Computed values

Compound & Space group & Case & Method & Remark & Result \\
\hline
niobium nitride & P$\bar{6}$m2 & vacancy-assisted Re migration, Nb-site species + V_Nb pair, chemical-potential range cut off by elemental precipitation or spontaneous vacancies, stability against other compounds not imposed & optB86b-vdW on r²SCAN geometries & the same calculation in r2SCAN missed its lab check; diffusion in real samples may be far faster & diffusion activation energy at the equilibrium vacancy concentration under Nb-rich conditions 6.69 eV; diffusion activation energy at the equilibrium vacancy concentration under N-rich conditions 4.02 eV \\
niobium trialuminide & I4/mmm & vacancy-assisted In migration, Al-site species + V_Al pair, chemical-potential range cut off by elemental precipitation or spontaneous vacancies, stability against other compounds not imposed & r²SCAN & this method missed its lab check; diffusion in real samples may be far faster & diffusion activation energy at the equilibrium vacancy concentration under Nb-rich conditions 2.66 eV; diffusion activation energy at the equilibrium vacancy concentration under Al-rich conditions 3.30 eV \\
hafnium diboride & P6/mmm & vacancy-assisted La migration, Hf-site species + V_Hf pair, chemical-potential range cut off by elemental precipitation or spontaneous vacancies, stability against other compounds not imposed & PBEsol on r²SCAN geometries & the same calculation in r2SCAN missed its lab check; may not be converged with the cell's size; diffusion in real samples may be far faster & diffusion activation energy at the equilibrium vacancy concentration under Hf-rich conditions 11.55 eV; diffusion activation energy at the equilibrium vacancy concentration under B-rich conditions 8.31 eV \\
Ni2Al3 & P-3m1 & Ga migration by the vacancy mechanism, on Ni's site, paired with a vacancy of Ni, rich limits set by the pure elements or spontaneous vacancies, ignoring other compounds & PBEsol on r²SCAN geometries & the same calculation in r2SCAN missed its lab check; the whole cell distorts, so it may depend on the cell's size; an upper bound; diffusion in real samples may be far faster & diffusion activation energy at the equilibrium vacancy concentration under Ni-rich conditions 4.61 eV; diffusion activation energy at the equilibrium vacancy concentration under Al-rich conditions 3.06 eV \\
TiSi2 & Fddd & Co migration by the vacancy mechanism, starting from Co on Si's site and a vacancy of Si, whose lowest pair has Co moved to Ti's site, axes a < b < c, rich limits set by the pure elements or spontaneous vacancies, ignoring other compounds & r²SCAN & this method missed its lab check; an upper bound; diffusion in real samples may be far faster & diffusion activation energy at the equilibrium vacancy concentration under Ti-rich conditions 2.13 eV; diffusion activation energy at the equilibrium vacancy concentration under Si-rich conditions 2.92 eV \\
rhodium aluminide & Pm$\bar{3}$m & vacancy-assisted Re migration, Al-site species + V_Al pair, chemical-potential range cut off by elemental precipitation or spontaneous vacancies, stability against other compounds not imposed & optB86b-vdW on r²SCAN geometries & the same calculation in r2SCAN missed its lab check; diffusion in real samples may be far faster & diffusion activation energy at the equilibrium vacancy concentration under Rh-rich conditions 3.16 eV; diffusion activation energy at the equilibrium vacancy concentration under Al-rich conditions 4.90 eV \\
molybdenum disilicide & I4/mmm & vacancy-assisted La migration, Si-site species + V_Si pair, chemical-potential range cut off by elemental precipitation or spontaneous vacancies, stability against other compounds not imposed & RPBE on r²SCAN geometries & the same calculation in r2SCAN missed its lab check; may not be converged with the cell's size; diffusion in real samples may be far faster & diffusion activation energy at the equilibrium vacancy concentration under Mo-rich conditions 1.02 eV; diffusion activation energy at the equilibrium vacancy concentration under Si-rich conditions 1.71 eV \\
Ru2Al3 & I4/mmm & Cr migration by the vacancy mechanism, on Ru's site, paired with a vacancy of Ru, rich limits set by the pure elements or spontaneous vacancies, ignoring other compounds & r²SCAN & this method missed its lab check; an upper bound; diffusion in real samples may be far faster & diffusion activation energy at the equilibrium vacancy concentration under Ru-rich conditions 5.71 eV; diffusion activation energy at the equilibrium vacancy concentration under Al-rich conditions 3.80 eV \\
Nb$_{4}$N$_{3}$ & I4/mmm & vacancy-assisted Fe migration, Nb-site species + V_Nb pair, chemical-potential range cut off by elemental precipitation or spontaneous vacancies, stability against other compounds not imposed & PBEsol on r²SCAN geometries & the same calculation in r2SCAN missed its lab check; diffusion in real samples may be far faster & diffusion activation energy at the equilibrium vacancy concentration under Nb-rich conditions 5.35 eV; diffusion activation energy at the equilibrium vacancy concentration under N-rich conditions 3.32 eV \\
ruthenium monosilicide & Pm$\bar{3}$m & vacancy-assisted W migration, Si-site species + V_Si pair, chemical-potential range cut off by elemental precipitation or spontaneous vacancies, stability against other compounds not imposed & optB86b-vdW on r²SCAN geometries & the same calculation in r2SCAN missed its lab check; may not be converged with the cell's size; an upper bound; diffusion in real samples may be far faster & diffusion activation energy at the equilibrium vacancy concentration under Ru-rich conditions 2.99 eV; diffusion activation energy at the equilibrium vacancy concentration under Si-rich conditions 3.59 eV \\
vanadium aluminum carbide & P6$_{3}$/mmc & vacancy-assisted Ag migration, substituting for Al, as a complex with a vacant Al site & PBEsol on r²SCAN geometries & the same calculation in r2SCAN missed its lab check; diffusion in real samples may be far faster & E$_{a}$ for diffusion, equilibrium c$_{v}$, vs. bulk Al 3.79 eV \\
Mo2C & Pbcn & Cd migration by the vacancy mechanism, on Mo's site, paired with a vacancy of Mo, axes a < c < b, rich limits set by the pure elements or spontaneous vacancies, ignoring other compounds & r²SCAN & this method missed its lab check; diffusion in real samples may be far faster & diffusion activation energy at the equilibrium vacancy concentration under Mo-rich conditions 5.05 eV; diffusion activation energy at the equilibrium vacancy concentration under C-rich conditions 4.79 eV \\
dinickel silicide & Pnma & vacancy-assisted Fe migration, Ni-site species + V_Ni pair, cell setting b < a < c, chemical-potential range cut off by elemental precipitation or spontaneous vacancies, stability against other compounds not imposed & RPBE on r²SCAN geometries & the same calculation in r2SCAN missed its lab check; diffusion in real samples may be far faster & diffusion activation energy at the equilibrium vacancy concentration under Ni-rich conditions 2.20 eV; diffusion activation energy at the equilibrium vacancy concentration under Si-rich conditions 1.43 eV \\
titanium silicon carbide & P6$_{3}$/mmc & vacancy-assisted Ca migration, substituting for Si, as a complex with a vacant Si site & PBEsol on r²SCAN geometries & the same calculation in r2SCAN missed its lab check; diffusion in real samples may be far faster & E$_{a}$ for diffusion, equilibrium c$_{v}$, vs. bulk Si 3.54 eV \\
tantalum hemicarbide & P$\bar{3}$m1 & vacancy-assisted Ga migration, Ta-site species + V_Ta pair, chemical-potential range cut off by elemental precipitation or spontaneous vacancies, stability against other compounds not imposed & RPBE on r²SCAN geometries & the same calculation in r2SCAN missed its lab check; diffusion in real samples may be far faster & diffusion activation energy at the equilibrium vacancy concentration under Ta-rich conditions 7.93 eV; diffusion activation energy at the equilibrium vacancy concentration under C-rich conditions 6.94 eV \\
WC & P-6m2 & Re migration by the vacancy mechanism, on W's site, paired with a vacancy of W, rich limits set by the pure elements or spontaneous vacancies, ignoring other compounds & RPBE on r²SCAN geometries & the same calculation in r2SCAN missed its lab check; diffusion in real samples may be far faster & diffusion activation energy at the equilibrium vacancy concentration under W-rich conditions 9.96 eV; diffusion activation energy at the equilibrium vacancy concentration under C-rich conditions 9.55 eV \\